DFT results

PBEsol+SOC gives KNp2Te6 [Immm, No. 71] (remark: doubtful: the average over energy may be far from the value at the Fermi level itself, and can even change the other way) a DOS within ~0.2 eV of E_F of 1.492 states/eV per atom.
r2SCAN predicts that In3GaAs3P [P4/mmm] (+2.4% biaxial strain in the (001) plane, other dimensions held) has a DOS within ~0.2 eV of E_F of 0.562 states/eV per atom, a strain-induced change in total energy of 13.46 meV atom⁻¹ and a ⟨σ_∥⟩ (tension positive) of 3.929 GPa.
PBEsol+D3(BJ) predicts that SrCaSe4 [C2/m] has a DOS within ~0.2 eV of E_F of 0.441 states/eV per atom.
PBEsol gives Ca2ZnSb2 [C2/m, No. 12] (+2% biaxial strain in the (010) plane, other dimensions held) a DOS within ~0.2 eV of E_F of 0.174 states/eV per atom, a strain-induced change in total energy of 6.229 meV atom⁻¹ and a ⟨σ_∥⟩ (tension positive) of 1.818 GPa.